{"compound": "ordered Cd0.4Hg0.2Zn0.4S", "space_group": "Cm, #8", "method": "Stillinger-Weber (force field)", "volume per atom [A^3/atom]": 23}
{"compound": "InGaAlAs3", "space_group": "P3m1, #156", "method": "MACE-MPA-0+D3(BJ) (machine-learned potential)", "volume per atom [A^3/atom]": 25}